When F<sub>i</sub>–Sc<sub>Hf</sub> in baddeleyite-type HfO<sub>2</sub> is calculated with r2SCAN meta-GGA (remark: Sc_Hf–F_i can rearrange into a lower defect; F_i can rearrange into a lower defect), the binding energy E<sub>b</sub> (Sc<sub>Hf</sub> (q = -1) + F<sub>i</sub> (q = -1) ⇌ (Sc<sub>Hf</sub>-F<sub>i</sub>) (q = -2), isolated defects minus complex) is -0.11 eV.